Calculated properties

hexagonal La2O3, vacancy-mediated hafnium diffusion on the lanthanum sublattice, path: the lowest for long-range travel within one plane, charge -2 / r2SCAN (remark: a rival form or path lies close; not checked against measurements) / lowest eigenvalue of the saddle-point elastic dipole tensor relative to the orientation-averaged ground state (positive for lattice expansion): 5.3 eV / middle eigenvalue of ΔP = P_saddle − ⟨P_ground state⟩, with ⟨ ⟩ the average over orientations (positive for lattice expansion): 8.4 eV / highest principal value of the activation elastic dipole tensor (saddle point minus orientation-averaged ground state, positive for expansion): 24.7 eV